Simulation summary

r²SCAN+rVV10 predicts that MgBr2 in P-3m1 has a heat of formation of -1.71 eV atom⁻¹. In experiments on MgBr2 (P-3m1), the formation enthalpy is -524.3 kJ/mol (hexagonal, 298 K).
r2SCAN meta-GGA gives Ba4B2ON4 in C2/m a heat of formation of -1.40 eV atom⁻¹.